DFT results

* orthorhombic CoRhIn₄ (space group Pmmm), 2 + 2 superlattice: r2SCAN mean distance from Co to its 10 nearest neighbours 2.736 Å